LaRu₂GeP (I4mm), (001) plane strained biaxially by +1% by BLYP → electronic density of states near the Fermi level (within about 0.2 eV) 0.439 states/eV per atom